Within PET-OMat-S (machine-learned potential), Zr4C2SbS (space group #187) is found to have a formation energy of -1.12 eV/atom.

Within PET-OMat-S (machine-learned potential), a (010)-oriented RbKSe5 surface (space group #8) (8.4 Å film) is found to have a surface energy of 0.16 J/m2.

a (110)-oriented Li2SiO3 surface (space group #36) (14.0 Å film) was studied in PBEsol, where its surface energy equals 0.99 J/m2.

a (010)-oriented Cu4ZnAl surface (space group #12) (3.5 Å film) was studied in r2SCAN, where its surface energy equals 1.65 J/m2.

Within HSE06, a Cr-on-Zn substitution (Cr_Zn) in ZnTe (space group #181) (1 in 12) (remark: doubtful: it includes the strain energy of another functional's geometry) is found to have a substitution energy of 0.36 eV.

Within LDA, Hf substituting for Sc (site 2 of 3) in Sc6AlN7 (space group Immm) (8.33% Hf) is found to have a calculated gap between filled and empty levels of 0.000 eV.

Within PET-OMat-S (machine-learned potential), ordered Ag8Si0.5Ge0.5 (space group #12) is found to have a volume of 17.6 Å³/atom.

The (101) surface of Zr4NiBi2 (space group I4/mcm) (4.6 Å film) was studied in r2SCAN, where its work function equals 3.83 eV.

A neutral S vacancy in Sc2TeS (space group R3m) (28-atom cell, from the pure elements) was studied in mBEEF (remark: doubtful: it includes the strain energy of another functional's geometry), where its formation energy equals 4.66 eV.

a (100)-oriented CsKPdH4 surface (space group #119) (6.1 Å film) was studied in PBEsol, where its electron affinity equals 1.47 eV.

A Se-on-Bi substitution (Se_Bi) in MgAgBi (space group #129) (1 in 8) was studied in MS0 (remark: doubtful: it includes the strain energy of another functional's geometry), where its substitution energy equals -0.36 eV.

Within r2SCAN, a Hg-on-In substitution (Hg_In) (site 3 of 3) in In2AlAs3 (space group #5) (8.33% Hg) is found to have a lattice constant a of 13.36 Å, a lattice constant b of 5.953 Å, a lattice constant c of 8.412 Å, a mean distance from the doped site to its 4 nearest neighbours of 2.634 Å and a change in volume per atom of -0.095 %.